hybrid DFT (HSE06) gives the point defect As_{Zr} in baddeleyite (zirconia) (in the q = -1 charge state) a distance from As to O (the 4th nearest O) of 2.55 Å, a stretching force constant between As and O (the 4th nearest O) of -1.1 eV/Å², a distance from As to O (the 5th nearest O) of 2.60 Å, a stretching force constant between As and O (the 5th nearest O) of -1.4 eV/Å², a distance from As to O (the 6th nearest O) of 2.62 Å and a stretching force constant between As and O (the 6th nearest O) of -1.0 eV/Å².
DFT (r2SCAN) gives the point defect As_{Ga} in indium gallium zinc oxide in #160 (ordered cell, defect charge +2) a distance from As to O (the 3 nearest O) of 1.77 Å, a stretching force constant between As and O (the 3 nearest O) of 15.6 eV/Å², a distance from As to O (the 4th nearest O) of 1.83 Å, a stretching force constant between As and O (the 4th nearest O) of 8.6 eV/Å², a distance from As to O (the 5th nearest O) of 1.85 Å and a stretching force constant between As and O (the 5th nearest O) of 7.5 eV/Å².
DFT (PBEsol) gives the point defect As_{Mg} in magnesium oxide in #225 (in the q = +3 charge state) a distance from As to O (the 6 nearest O) of 1.88 Å and a stretching force constant between As and O (the 6 nearest O) of 6.0 eV/Å².
hybrid DFT (HSE06) gives the point defect As_{Zn} in wurtzite zinc oxide in #186 (in the q = +3 charge state) a distance from As to O (the 4 nearest O) of 1.72 Å and a stretching force constant between As and O (the 4 nearest O) of 24.0 eV/Å².